DFT results

hydroxyl-covered monoclinic HfO₂(-111) with OH densities of 2.3 nm⁻² (terminal) and 2.3 nm⁻² (bridging), C atom (in C4H13HfN2O; bonded to 3 H and N; one of 4 alike) of the adsorbed product of the step O-Hf(NMe2)3* + H2O → O-Hf(NMe2)2(OH)* + HNMe2 (earlier: Hf(NMe2)4 binds at O-H and loses NMe2 as HNMe2), coverage 0.76 per nm² / PBEsol ΔSCF on r2SCAN+rVV10 geometries (remark: not checked against measurements; the product may have lower forms) / C 1s XPS chemical shift vs. C bonded to 3 H and one N in gaseous tetrakis(dimethylamido)hafnium: -0.74 eV
adsorbate-free Si(100) with buckled Si-Si dimers in a p(2×2) arrangement, C atom (in C4H10Al; bonded to 3 H and C; one of 2 alike) of reacted AlEt3 (split into C4H10Al (on Si) and C2H5 (on Si)), coverage 0.85 per nm² / r2SCAN ΔSCF on r2SCAN+rVV10 geometries (remark: not checked against measurements; other products may be lower) / EB(C 1s) − EB(C 1s of C bonded to 3 H and C in gaseous AlEt3): -0.93 eV / initial-state part of the C 1s shift (relative to C bonded to 3 H and C in gaseous AlEt3): 0.41 eV / final-state (screening) part of the C 1s shift (relative to C bonded to 3 H and C in gaseous AlEt3): -1.34 eV
β-Si3N4(0001) with 6.0 F and 6.0 NH per nm², C atom (in C4H10AlO; bonded to 3 H and C; one of 2 alike) of reacted AlMe2(OiPr) (split into C4H10AlFO (with F from the slab, on F) and CH3 (on Si)), coverage 0.67 per nm² / r2SCAN ΔSCF on r2SCAN+rVV10 geometries (remark: not checked against measurements; other products may be lower) / C 1s binding energy shift relative to C bonded to 3 H and C in gas-phase AlMe2(OiPr): -0.84 eV / initial-state part of the C 1s shift (relative to C bonded to 3 H and C in gaseous AlMe2(OiPr)): -0.06 eV / final-state (screening) part of the C 1s shift (relative to C bonded to 3 H and C in gaseous AlMe2(OiPr)): -0.78 eV
bare (110)-oriented molybdenum surface, C atom (bonded to H and 2 C, and to 3 Mo of the surface) of intact adsorbed HfCp2Me2, coverage 0.89 per nm² / RPBE ΔSCF on r2SCAN+rVV10 geometries (remark: not checked against measurements; partly dissociated, with a bond stretched by over 18%; at best metastable, as a reacted form is lower) / core-level C 1s binding-energy shift (relative to C bonded to H, 2 C and Hf in gaseous HfCp2Me2, after adding the adsorbate-free surface's work function): -0.64 eV
α-cristobalite SiO₂ (101) with silanol number αOH = 4.9 nm⁻² (single silanols), C atom (in C2H5S; bonded to 2 H, C and S) of the adsorbed product of the step OH* + EtSH → SEt* + H2O, coverage 0.61 per nm² / r2SCAN ΔSCF on r2SCAN+rVV10 geometries (remark: not checked against measurements; the product may have lower forms) / core-level C 1s binding-energy shift (relative to C bonded to 2 H, C and S in gaseous EtSH): -0.28 eV / initial-state part of the C 1s shift (relative to C bonded to 2 H, C and S in gaseous EtSH): 0.68 eV / final-state (screening) part of the C 1s shift (relative to C bonded to 2 H, C and S in gaseous EtSH): -0.96 eV
clean (100)-oriented MgO surface, C atom (in C3H9Si; bonded to 3 H and Si; one of 3 alike) of the adsorbed product of the step SiMe3(NMe2) → SiMe3* + NMe2*, coverage 0.71 per nm² / HSE06 ΔSCF on r2SCAN+rVV10 geometries (remark: not checked against measurements; the product may have lower forms) / C 1s core-level shift (CLS) from the C site with 3 H and one Si as nearest neighbors in an isolated DMATMS molecule: -1.30 eV
clean α-Al₂O₃(0001), C atom (in C2H7OSi; bonded to 3 H and Si; one of 2 alike) of reacted SiMe3(OH) (split into C2H7OSi (on Al and O) and CH3 (on Al)), coverage 0.73 per nm² / HSE06 ΔSCF on r2SCAN+rVV10 geometries (remark: not checked against measurements; other products may be lower) / core-level C 1s binding-energy shift (relative to C bonded to 3 H and Si in gaseous SiMe3(OH)): -0.32 eV
SiO2 on the polar faces of 4H-SiC (model 3), C atom (bonded to 1 O at 1.48 Å and 3 Si at 1.89 to 1.91 Å; 3.2 Å from the defect's centre; 0.8 Å into the 4H-SiC from the interface at the C face (000-1) of 4H-SiC) at a C dangling bond (backed by three Si) with added F (charge 0; at the interface at the C face (000-1) of 4H-SiC) in a stack / PBEsol ΔSCF on HSE06 geometries (remark: atoms' shifts narrowly missed their lab check; one small model of the interface) / C 1s chemical shift relative to the same atom in the absence of the defect: 0.03 eV / initial-state component of the C 1s CLS vs. the same atom in the defect-free cell: 0.04 eV / final-state contribution to the C 1s core-level shift relative to the same atom without the defect: -0.01 eV
clean C54 TiSi₂(001) surface, C atom (bonded to 3 H and Si; one of 3 alike) of intact adsorbed SiHMe3, coverage 0.64 per nm² / r2SCAN ΔSCF on r2SCAN+rVV10 geometries (remark: not checked against measurements; the thin slab distorts; the surface is metastable, as it has a lower form; at best metastable, as a reacted form is lower; the hole is probably overscreened in this small cell) / core-level C 1s binding-energy shift (relative to C bonded to 3 H and Si in gaseous SiHMe3, after adding the adsorbate-free surface's work function): -1.13 eV / final-state (screening) part of the C 1s shift (relative to C bonded to 3 H and Si in gaseous SiHMe3, after adding the adsorbate-free surface's work function): -1.75 eV
bare non-crystalline InGaZnO₄, C atom (in C5HF6O2; bonded to H and 2 C) of reacted hexafluoroacetylacetone (enol) (split into C5HF6O2 (on In and Zn) and H (on O)), coverage 0.86 per nm² / PBEsol ΔSCF on r2SCAN+rVV10 geometries (remark: not checked against measurements; one small patch, and a learned potential made the glass; other products may be lower) / C 1s CLS (ref. C bonded to H and 2 C in Hhfac gas): -0.91 eV
clean (110)-oriented RuAl surface, C atom (bonded to H and 2 C, and to Ru of the surface; one of 2 alike) of intact adsorbed (benzene)(1,3-cyclohexadiene)ruthenium, coverage 1.00 per nm² / r2SCAN ΔSCF on r2SCAN+rVV10 geometries (remark: not checked against measurements; partly dissociated, with a bond stretched by over 18%; at best metastable, as a reacted form is lower) / core-level C 1s binding-energy shift (relative to C bonded to H, 2 C and Ru in gaseous Ru(C6H6)(chd), 1.41, 1.42 and 2.24 Å from its heavy neighbours, after adding the adsorbate-free surface's work function): -1.33 eV / initial-state part of the C 1s shift (relative to C bonded to H, 2 C and Ru in gaseous Ru(C6H6)(chd), 1.41, 1.42 and 2.24 Å from its heavy neighbours, after adding the adsorbate-free surface's work function): 0.96 eV / final-state (screening) part of the C 1s shift (relative to C bonded to H, 2 C and Ru in gaseous Ru(C6H6)(chd), 1.41, 1.42 and 2.24 Å from its heavy neighbours, after adding the adsorbate-free surface's work function): -2.29 eV
bare (111)-oriented iridium surface, C atom (bonded to 3 H and C; C-C 1.53 Å) of intact adsorbed AlEt3, coverage 0.98 per nm² / PBEsol ΔSCF on r2SCAN+rVV10 geometries (remark: not checked against measurements; partly dissociated, with a bond stretched by over 18%) / core-level C 1s binding-energy shift (relative to C bonded to 3 H and C in gaseous AlEt3, after adding the adsorbate-free surface's work function): -0.67 eV
bare (0001)-oriented ruthenium surface, C atom (bonded to H and 2 C, and to 2 Ru of the surface; one of 3 alike) of intact adsorbed Mo(C6H6)2, coverage 0.99 per nm² / RPBE ΔSCF on r2SCAN+rVV10 geometries (remark: not checked against measurements; partly dissociated, with a bond stretched by over 18%; at best metastable, as a reacted form is lower) / core-level C 1s binding-energy shift (relative to C bonded to H, 2 C and Mo in gaseous Mo(C6H6)2, after adding the adsorbate-free surface's work function): -0.22 eV
hydroxylated monoclinic ZrO2(-111), with 4.5 bridging OH per nm², C atom (in C2H5S; bonded to 2 H, C and S) of the adsorbed product of the step OH* + EtSH → SEt* + H2O, coverage 0.75 per nm² / r2SCAN ΔSCF on r2SCAN+rVV10 geometries (remark: not checked against measurements; the product may have lower forms) / core-level C 1s binding-energy shift (relative to C bonded to 2 H, C and S in gaseous EtSH): -2.19 eV / initial-state part of the C 1s shift (relative to C bonded to 2 H, C and S in gaseous EtSH): -0.59 eV / final-state (screening) part of the C 1s shift (relative to C bonded to 2 H, C and S in gaseous EtSH): -1.60 eV